DFT results

According to PBEsol, the (100) surface plane of InPd4Si [Pnma] has a surface energy of 1.53 J/m².